Simulation summary

hybrid DFT (HSE06) predicts that the (110) Ca$_2$RuRhO$_6$ surface (space group C2/m, No. 12) (11.9 Å thick) has a mean density of states in a window of roughly ±0.2 eV centred on E$_F$ of 0.099 states/eV per atom, a spin polarization ratio near the Fermi energy of -100 % and a maximum spin magnetic moment on a single atom of 1.309 Bohr magnetons.